Computed values

A (010) film of La6Ag5Al (about 8 Å thick ({110} on the underlying cubic axes), with Mg for the outermost Ag) was studied in HSE12s, where its calculated VBM–CBM gap equals 0.00 eV. Within PBEsol+SOC, Mn substituting for Ir in Mg4IrPtSn2 [P-6m2] (1 in 4) is found to have a near-Fermi-level density of states (DOS, window half-width ≈ 0.4 eV) of 0.313 states/eV per atom, a largest local magnetic moment (spin contribution) of 2.779 Bohr magnetons and a maximum absolute local orbital moment of 0.032 Bohr magnetons. Within r2SCAN-L, a neutral vacant Ge site (VGe) in tetragonal Ge2PdRuSr [I-4m2] (25-atom cell) is found to have a near-Fermi-level density of states (DOS, window half-width ≈ 0.4 eV) of 0.471 states/eV per atom. Within BEEF-vdW, rhombohedral HfNb2Ta2(0001) [R-3m] (9.5 Å film) (remark: doubtful: it includes the strain energy of another functional's geometry) is found to have a surface energy γ of 2.67 J/m^2. Within DFT-PBEsol, a Hf dopant on a Zr site (HfZr) (site 3 of 5) in tetragonal ScZn3Zr12 [P4/mmm] (1 in 24) is found to have an energy of substitution of 0.12 eV. tetragonal BaFeP2Rh(1 0 0) [I-4m2] (5.8 Å film) was studied in DFT-r2SCAN, where its near-Fermi-level density of states (DOS, window half-width ≈ 0.2 eV) equals 0.335 states/eV per atom, its spin polarization around the Fermi energy equals -13.84 % and its largest local magnetic moment (spin contribution) equals 2.333 Bohr magnetons. Within DFT-PBEsol, anti-CdCl2-type Cs2O(11-20) (12.4 Å film) is found to have an ionization potential (IP) of 2.18 eV. Within MVS, tetragonal HgS3Sn2(1 0 0) [I4/mmm] (7.9 Å film) is found to have an ionization potential (IP) of 5.18 eV. Within DFT-HSE06, a (110) thin film of GaHf2Nb (about 7 Å thick) is found to have a calculated VBM–CBM gap of 0.00 eV. trigonal CsIO6Pd(11-20) [P312] (7.7 Å film) was studied in r2SCAN+D3(BJ)-ATM, where its surface energy γ equals 1.15 J/m^2. CaC2-type BaO2 was studied in r2SCAN0, where its calculated largest spacing between adjacent energy levels near the Fermi level equals 4.755 eV and its calculated energy gap between occupied and unoccupied states equals 4.755 eV. Within DFT-r2SCAN, a neutral O interstitial defect (O_i) in hexagonal AlAu2Mn [P6_3/mmc] (32-atom cell, from the pure elements) (remark: doubtful) is found to have a ΔEf of -2.74 eV. Within DFT (LDA), a freestanding sheet of orthorhombic BrPoSc [Pmmn] (2 layers) (remark: doubtful: the gap is so narrow that the bands may be crossed or inverted) is found to have a calculated VBM–CBM gap of 0.11 eV. A neutral vacant Pd site (VPd) in tetragonal Ni6PdW [P4/mmm] (32-atom cell) was studied in PBEsol+DMFT, where its largest local d moment surviving at long times in the paramagnet equals 0.373 Bohr magnetons and its max. d-shell μ_inst equals 1.045 Bohr magnetons. Within DFT-HSE06, tetragonal Cu4Te4Ti [I-42m] is found to have a calculated VBM–CBM gap of 1.60 eV. Within DFT-HSE06, a neutral vacant In site (VIn) (site 2 of 4) in monoclinic In5Te8Zn [C2] (28-atom cell, from the pure elements) (remark: doubtful: it includes the strain energy of another functional's geometry) is found to have a ΔEf of 0.59 eV. Within DFT-HSE06, a neutral Bi interstitial in Sc2PBi [R3m] (28-atom cell, from the pure elements) (remark: doubtful: it includes the strain energy of another functional's geometry) is found to have a ΔEf of 1.09 eV. A Pb dopant on a Mg site (PbMg) (site 2 of 3) in monoclinic Mg9SrY2 [C2/m] (1 in 27) was studied in MACE-MPA-0 (machine-learned potential), where its energy of substitution equals -0.67 eV. Within DFT-HSE06, trigonal As2Au2BaCa(11-20) [P-3m1] (6.7 Å film) is found to have a calculated VBM–CBM gap of 0.20 eV. A Hg dopant on a Cd site (HgCd) (site 4 of 4) in orthorhombic Cd4Te7Zn3 [Imm2] (1 in 8) was studied in DFT-HSE06, where its unit-cell parameter a equals 4.502 angstrom, its lattice parameter b equals 4.503 angstrom, its lattice parameter c equals 44.93 angstrom, its ⟨dNN⟩ (dopant site, 4-fold coordination) equals 2.827 angstrom and its change in average atomic volume equals -0.002 %. tetragonal Mo2Si [I4/mcm] was studied in DFT-r2SCAN, where its unit-cell parameter a equals 5.932 angstrom and its lattice parameter c equals 4.919 angstrom. Within HSE03, tetragonal RuSn4Zn [I4/mcm] (remark: doubtful) is found to have a near-Fermi-level density of states (DOS, window half-width ≈ 0.4 eV) of 0.239 states/eV per atom. A Cu dopant on a Mg site (CuMg) in tetragonal Cd3Mg2S4Te [I-4m2] (10% Cu) was studied in DFT-HSE06, where its total spin moment ms of the cell equals 1 Bohr magnetons and its largest local magnetic moment (spin contribution) equals 0.553 Bohr magnetons. Within GW (G0W0 from r2SCAN), MgZnS2 [P-4m2] (under +1.5% of biaxial strain in the (001) plane) is found to have a calculated largest spacing between adjacent energy levels near the Fermi level of 4.109 eV and a calculated energy gap between occupied and unoccupied states of 4.109 eV.